Computed values

## HCHO on the bare TiN(100) surface, intact molecule, surface coverage 0.86 nm^-2
vdW-DF2 results
remark: the same calculation in r2SCAN+rVV10 missed its lab check
adsorption energy (negative if bound): -1.30 eV

## AlHMe2 adsorbed on β-Si3N4(0001) with 6.0 NH2 and 6.0 NH per nm², intact molecule, surface coverage 0.67 nm^-2
r2SCAN+rVV10 results
remark: not checked against measurements; counts from the monomer, though the vapour can be largely dimers
adsorption energy (negative if bound): -1.64 eV

## SiCl3I adsorbate on TaSi2(10-12), Si-terminated
RPBE//rev-vdW-DF2 results
remark: the same calculation in rev-vdW-DF2 missed its lab check
adsorption energy E_ads (negative = bound): 0.26 eV
ΔE_form (ref. HCl(g), SiH4(g), HI(g), H2(g)): -2.35 eV

## atomic H on AlN(0001) with NH2 on 75% and NH3 on 25% of the top Al atoms, adsorbate surface density 1.00 × 10¹⁸ m⁻²
RPBE-D3//r2SCAN+rVV10 results
remark: not checked against measurements; the program warned about an electronic state; a self-trapped state could be lower; the gap nearly closes, so it's sensitive to the cell and method; the slab has an unscreened polarization field
adsorption energy (negative if bound): -0.99 eV
adsorption energy relative to ½ H2: 1.29 eV